| Formula | Symmetry | Case | Method | Remark | Binding energy to the dislocation (positive if they attract, Fermi level at mid-gap, charge +1 at the core and +2 in the bulk) [eV] | Binding energy to the dislocation (positive if they attract, charge +2) [eV] | Binding energy to the dislocation (positive if they attract, charge +1) [eV] | Binding energy to the dislocation (positive if they attract, charge 0) [eV] |
|---|---|---|---|---|---|---|---|---|
| carborundum | No. 186 | interstitial Si atom at the C-type core of the Frank partial of vacancy character, polytype 4H, Burgers vector b = 1/4[0001], line sense ⟨11-20⟩, fault lying in (0001), best core structure located, defects 12.3 Å apart along the core | DFT (r2SCAN) | this method missed its lab check in Si; may include the metastable core's own relaxation | 7.55 | 6.96 | 8.36 | 8.50 |